{"compound": "Ca₂Pt₂Pd₂P₃ (calcium platinum palladium phosphide)", "space_group": "I4̄m2, no. 119", "method": "PET-MAD-S 1.6 (machine-learned potential)", "elastic constant C44 [GPa]": 30.04, "Poisson's ratio (Hill average)": 0.347, "longitudinal speed of sound in a polycrystal [km/s]": 4.602, "transverse speed of sound in a polycrystal [km/s]": 2.228, "elastic Debye temperature [K]": 285.0}